Calculated properties

* AlF₃ in Cmmm: r2SCAN meta-GGA energy offset between the first and second valence bands 0.07 eV
* RaPdO3 in P63/mmc: r2SCAN meta-GGA energy offset between the first and second valence bands 0.00 eV
* Sb2O5 in C2/c: r2SCAN meta-GGA energy offset between the first and second valence bands 0.00 eV
* C₉H₁₂O₄ in P1: r²SCAN+rVV10 energy offset between the first and second valence bands 0.02 eV
* Cd2(OH)3Cl in Pnma: r2SCAN meta-GGA energy offset between the first and second valence bands 0.06 eV
* Rb₂Cd₃(SO₄)₃(OH)₂·2H₂O in Cmc2₁: r2SCAN meta-GGA energy offset between the first and second valence bands 0.00 eV
* RaHf(PO4)2 in C2/m: r2SCAN meta-GGA energy offset between the first and second valence bands 0.00 eV
* C₁₃H₁₀Cl₂N₂PtS in P-1: r²SCAN+rVV10 energy offset between the first and second valence bands 0.00 eV
* ZrOSCl₆ in P2₁/c: r²SCAN+rVV10 energy offset between the first and second valence bands 0.00 eV
* SnFr₆Cl₈ in R-3: r²SCAN+rVV10 energy offset between the first and second valence bands 1.16 eV
* Pb2CdI6 in P-31m: r²SCAN+rVV10 energy offset between the first and second valence bands 0.01 eV
* BiNa₄K₂Sb in P-6m2: r²SCAN+rVV10 energy offset between the first and second valence bands 0.00 eV
* MgAg₂GeS₄ in Pmn2₁: r2SCAN meta-GGA energy offset between the first and second valence bands 0.02 eV
* SrRa₂TeO₆ in Fm-3m: r2SCAN meta-GGA energy offset between the first and second valence bands 0.00 eV
* Cs4Sb2O5 in Cm: r²SCAN+rVV10 energy offset between the first and second valence bands 0.45 eV
* CdAg₂GeS₄ in Pna2₁: r2SCAN meta-GGA energy offset between the first and second valence bands 0.00 eV
* Zn₂Ba₂P₃ in C2/m: r²SCAN+rVV10 energy offset between the first and second valence bands 0.58 eV
* ordered Cd₀.₅Zn₀.₅O in P2₁: r2SCAN meta-GGA energy offset between the first and second valence bands 0.04 eV
* GaScMgS₄ in Imma: r2SCAN meta-GGA energy offset between the first and second valence bands 0.00 eV
* ZnInGaTe3S in P1: r²SCAN+rVV10 energy offset between the first and second valence bands 0.02 eV
* ordered MgSe₀.₇₅S₀.₂₅ in Pm-3m: r2SCAN meta-GGA energy offset between the first and second valence bands 0.00 eV
* InBa₃As₃ in Pnma: r²SCAN+rVV10 energy offset between the first and second valence bands 0.00 eV
* C₁₃H₁₃ClN₂O₂ in P2₁: r²SCAN+rVV10 energy offset between the first and second valence bands 0.00 eV
* Ag₃Tb₂RbTe₅ in Cmcm: r²SCAN+rVV10 energy offset between the first and second valence bands 0.11 eV
* Bi₂TeO₆ in Cmce: r2SCAN meta-GGA energy offset between the first and second valence bands 0.17 eV
* C₅H₅N₉O₆ in P-1: r²SCAN+rVV10 energy offset between the first and second valence bands 0.01 eV
* C₁₁H₁₁FN₂O in P2₁: r²SCAN+rVV10 energy offset between the first and second valence bands 0.00 eV
* Zr₄MgO₉ in C2/m: r2SCAN meta-GGA energy offset between the first and second valence bands 0.13 eV
* Ca4PNBr2 in P2/m: r2SCAN meta-GGA energy offset between the first and second valence bands 0.40 eV
* C2H10F7N2Ta in C2/c: r²SCAN+rVV10 energy offset between the first and second valence bands 0.00 eV
* ThCrSrN₄ in P2₁/m: r2SCAN meta-GGA energy offset between the first and second valence bands 0.00 eV
* InBiTeO₆ in P-31c: r2SCAN meta-GGA energy offset between the first and second valence bands 0.81 eV